Simulation summary

Compound  Symmetry  Case  Functional  Remark  Result
V_O–H pair near the Al2O3/GaN(0001) heterointerface  -  interface 2, GaN (000-1) (N face)/amorphous Al2O3, d = 1.1 Å into the Al2O3  TASK  one site in one model; one charge is only metastable; the passivant doesn't stay bonded at the defect; the defect moves or rebonds away from this site; includes a wider rearrangement of the stack; its depth differs with its charge; the same calculation in HSE06 missed its lab check  E(+3/+2) − EV, with EV of GaN 3.60 eV
As2Se3  C2/m, no. 12  Nb_As defect, 4i Wyckoff site, 6 Se neighbours, mean distance 2.68 Å  DD-RSH-CAM  less sure for a partly filled d or f shell; a charge may not be stable; this method missed its lab check  (2+/1+) charge transition level above the VBM 0.52 eV; (2+/1+) charge transition level below the CBM 0.42 eV; (1+/0) charge transition level above the VBM 0.68 eV; (1+/0) charge transition level below the CBM 0.26 eV; (0/1-) charge transition level above the VBM 0.77 eV; (0/1-) charge transition level below the CBM 0.16 eV
amorphous ternary oxide containing gallium and zinc in a mole ratio of 2 to 1  -  Zn atom (bonded to 4 O; 3.30 Å from the defect) at an O vacancy holding two H (charge 0; as two H on metals; the missing O was bonded to 2 Ga and 1 Zn; nearest metals Ga at 2.0 Å, Zn at 2.0 Å, Ga at 2.3 Å, Ga at 3.2 Å and Ga at 3.2 Å)  r2SCAN meta-GGA  not checked against measurements; a learned potential made the glass; with the core hole its sign may differ  initial-state Zn 1s core-level binding energy shift relative to the Zn average in the defect-free film 0.05 eV; Zn 1s BE shift (initial state only, same atom, defective minus pristine) 0.01 eV
extra La atom in PSG with P:Si = 1:8  -  charge state +1, averaged over cells  DD-PBE0 on r2SCAN geometries  not checked against measurements; the glass is a bond-switching model; a lower path may be missing  barrier to diffuse 10 Å from its lowest-energy site 2.70 eV
Si2H6 on fluorinated rutile SnO2(110) (4.7 terminal F and 4.7 bridging F per nm²)  -  coverage 0.78 × 10¹⁴ cm⁻², molecular state  r2SCAN+rVV10  the gap nearly closes, so it's sensitive to the cell and method; at best metastable, as a reacted form is lower in r2SCAN+rVV10  vacuum level shift ΔE_vac due to adsorption -0.33 eV
vapor-phase conversion of InF3 and GeH3 into InF2 and GeH3F by an abstraction mechanism  -  -  CCSD(T)//ωB97X-D3(BJ)  -  ΔH of reaction at 298 K -97.9 kJ/mol
bare In0.5Ga0.5As(110) surface  -  I atom (in H2ISi; bonded to Si) of reacted SiH2I2 (split into H2ISi (on As) and I (on In)), adsorption density 0.69 nm⁻²  r2SCAN ΔSCF on r2SCAN+rVV10 geometries  not checked against measurements; the alloy is an ordered stand-in; other products may be lower  ΔBE(I 3d5/2) vs. I bonded to Si in SiH2I2(g) -1.33 eV; initial-state term of ΔEB(I 3d5/2) relative to I attached to Si in SiH2I2 gas 0.61 eV; final-state component ΔE_final of the I 3d5/2 shift from I bonded to Si in SiH2I2 gas -1.94 eV
wurtzite GaN  -  Ge_Ga–Fe_Ga center, charge state 0, total spin 2, approximate point group C1  r2SCAN on HSE06 geometries  -  sum of Fe atomic spin populations 3.55 electrons; sum of Ga atomic spin populations 0.08 electrons; sum of Ge atomic spin populations 0.00 electrons; sum of N atomic spin populations 0.37 electrons
Al(CH3)2* on Al3Ti(110) (Al-terminated) with 6.4 I per nm² pre-adsorbed  -  supercell area of 1.4 nm²  rev-vdW-DF2  an adsorbed state may be short-lived; the layer has a lower arrangement that the search missed  intramolecular Al–C bond length of the adsorbed species 1.96 Å; intramolecular C–H bond length of the adsorbed species 1.10 Å
B-Nb2O5  C2/c, no. 15  Ag_Nb defect  r2SCAN meta-GGA  the spin is unsure  local magnetic moment on the Ag atom in charge state +5, within its PAW sphere 0.00 μ_B; local magnetic moment on the Ag atom in charge state +3, within its PAW sphere 0.06 μ_B; local magnetic moment on the Ag atom in charge state -3, within its PAW sphere 0.50 μ_B
c-Si (Fd-3m) at a substitutional V doping level of 7.7×10²⁰ cm⁻³ (atomic fraction 1.56%)  -  periodically repeated neutral dopants, lattice constants fixed at the undoped r2SCAN values, no SOC  r2SCAN meta-GGA  not checked against measurements; its carriers are neither clearly free nor bound  ΔE on doping (lowest sublevel of the split CB edge, majority spin) 0.077 eV; spectral weight of the lowest majority-spin level of the split conduction band minimum 77 %; shift ΔE of the second-lowest CBM-derived majority-spin level upon doping 0.520 eV; spectral weight of the second-lowest component of the split conduction band edge, spin majority 7 %
bare TiN(100) surface  -  surface Ti atom (bonded to 5 N, and to Zn of the adsorbate; 0.1 Å below the adsorbate-free surface's top heavy atom) beside the adsorbed product of the step ZnEt* → Zn* + Et* (earlier: ZnEt2 dissociates at its bond to Et), adsorption density 0.86 nm⁻²  RPBE ΔSCF on r2SCAN+rVV10 geometries  its lab check passed, but had no case like this; its calibration, in a metal, may not carry over; the product may have lower forms  binding energy of the Ti 2p3/2 photoemission line (zero at the Fermi level, calibrated using one measured line) 454.78 eV
monoclinic HfO2  P21/c  Ca on Hf's site next to Zr on Hf's site, charge -2, atom: O with 1 Zr at 1.96 Å, 1 Hf at 2.05 Å and 1 Ca at 2.21 Å, 2.0 Å from the defect  r2SCAN ΔSCF  such values missed their lab check  O 1s XPS chemical shift vs. the equivalent site in the defect-free crystal -1.00 eV; ΔEB(O 1s) relative to the perfect-crystal O site average -1.24 eV; initial-state contribution to the O 1s core-level shift relative to the same site in the perfect crystal -0.95 eV; final-state term of the O 1s CLS (referenced to the equivalent site in the defect-free bulk) -0.05 eV
amorphous Ga-Zn oxide (Ga:Zn = 1:5)  -  O atom (bonded to 2 Ga and 1 Zn; 3.57 Å from the defect) at an O vacancy holding one H (charge +1; as H on metal; the missing O was bonded to 2 Ga and 1 Zn; nearest metals Ga at 1.9 Å, Ga at 2.0 Å, Zn at 2.6 Å, Zn at 3.0 Å and Zn at 3.4 Å)  LAK on r2SCAN geometries  such values missed their lab check; a learned potential made the glass  NQCC C_Q for ¹⁷O 5.00 MHz
ordered Hf0.5Zr0.5O2  Pc, no. 7  C_O–C_O center, polar orthorhombic phase, Hf and Zr in alternate (001) planes, charge -1, spin 1/2, on the O site with 2 Hf and 2 Zr at a mean 2.19 Å and the O site with 2 Hf and 2 Zr at a mean 2.19 Å, about C1 symmetry, nucleus: C with 1 C at 1.46 Å, 2 Zr at 2.16 to 2.17 Å and 2 Hf at 2.33 to 2.48 Å, part of the defect, 1.46 Å from the atom with the most spin  r2SCAN on HSE06 geometries  this charge is never the stable one  atomic spin population (Voronoi partitioning) 0.196 electrons
Si replacing Al near the interface of an amorphous Al2O3 layer on amorphous SiO2  -  4-coordinated site (all O) in amorphous Al2O3, 0.1 Å away from interface 2  TASK  one site in one model; a metastable level in HSE06; includes a wider rearrangement of the stack; not converged with the cell's size; the same calculation in HSE06 missed its lab check  E(0/-1) − EV, with EV of amorphous Al2O3 2.92 eV
gas-phase protolysis Pt(CH3O)(MeCp)(CH3)2 + CH3OH → Pt(CH3O)2(MeCp)(CH3) + CH4  -  -  transition-state theory with Eckart tunneling on ωB97M-V//ωB97X-D3(BJ)  this method missed its lab check on rates; part of the path wasn't followed, so the barrier may be higher  log10 of the per-collision reaction probability at 100 °C in the high-pressure limit -28.2; log10 of the per-collision reaction probability at 200 °C in the high-pressure limit -23.4; log10 of the per-collision reaction probability at 300 °C in the high-pressure limit -20.2; log10 of the per-collision reaction probability at 400 °C in the high-pressure limit -18.0
amorphous In-Zn oxide (In:Zn = 5:1)  -  O atom (bonded to 3 In and 1 Zn; 3.27 Å from the defect) at an O vacancy (charge +2; the missing O was bonded to 4 In; nearest metals In at 2.3 Å, In at 2.7 Å, In at 2.7 Å, In at 2.8 Å and In at 3.4 Å)  LAK on r2SCAN geometries  such values missed their lab check; a learned potential made the glass  NQCC C_Q for ¹⁷O -2.51 MHz
a C dangling bond (backed by three Si) with added OH near the interface of Al2O3 on 4H-SiC(0001)  -  1.0 Å into the 4H-SiC from interface 2, the C face, (000-1), of 4H-SiC against Al2O3  HSE06 hybrid DFT  one site in one model; a metastable level; a lower structure may be missing; includes a wider rearrangement of the stack; involves a charge that breaks a bond of the interface's own; the carrier is trapped on other atoms nearby; its depth differs with its charge; this method missed its lab check  position of the 0/-2 charge transition level relative to the valence-band maximum of 4H-SiC 1.03 eV; position of the -1/-2 charge transition level relative to the valence-band maximum of 4H-SiC 0.37 eV
amorphous SiO2 with 4.1 OH per nm²  -  band of the antisymmetric Si-O stretch of OH bonded to Si (mixed with the bend of OH bonded to Si; one mode per cell) at the reacting site before the step O-H* + HfCl4 → O-HfCl3* + HCl, 1.5 nm² cell  rev-vdW-DF2  such values missed their lab check in r2SCAN+rVV10; one small patch, and a learned potential made the glass  vibrational frequency in the harmonic approximation 1019 cm^-1
amorphous ternary oxide containing gallium and zinc in a mole ratio of 1 to 2  -  Ga atom (bonded to 4 O; 3.36 Å from the defect) at interstitial H (charge +1; as a hydroxyl; nearest metals Zn at 2.4 Å, Zn at 2.5 Å, Ga at 2.6 Å, Zn at 2.7 Å and Ga at 3.4 Å)  r2SCAN meta-GGA  such values missed their lab check; a learned potential made the glass; includes a lasting rearrangement of the glass; the sign means little, as η is near 1  ⁷¹Ga quadrupole coupling C_Q (eQV_zz/h) -19.5 MHz; quadrupolar asymmetry 0.98
Zr2Al2O7 in the amorphous state  -  one Ar atom  r2SCAN+rVV10  not checked against measurements; a learned potential made the glass; in some cells a lower path may be missing, or one of the path's saddles is unconfirmed, so the barrier may be too low  median of ETS − E_gas for permeation over 5 cells (TS: highest point of the easiest path through the glass, gas: free-gas reference state) 5.54 eV; median ZPE-corrected permeation barrier over 5 cells, from the free gas to the highest point of the easiest path through the amorphous network 5.58 eV; median diffusion barrier over 5 cells (highest point on the lowest-barrier path through the glass, relative to the lowest-energy site) 4.17 eV; zero-point-corrected migration barrier (maximum along the most favorable pathway through the glass, referenced to the deepest site, median of 5 simulation cells) 4.17 eV
C-alloyed CaTiO3 perovskite with 1 C on the Ti sublattice per 8 formula units  -  no residual stress, S.G. P1, a ≤ b ≤ c in the pseudocubic frame  DFT-LDA  not checked against measurements; includes local shifts around the defects  average Ti polar off-centering along a 0.030 Å; mean Ti polar displacement along the b axis 0.030 Å; average c-axis polar displacement of titanium atoms 0.058 Å
Ga7AlAs8  F-43m  Zr on Al's site, an ordered alloy, with the pure elements as reservoirs  rev-vdW-DF2 with HSE06 band edges  not checked against measurements  formation energy with the Fermi level at midgap 1.10 eV; favoured charge state with the Fermi energy at the middle of the band gap 1 e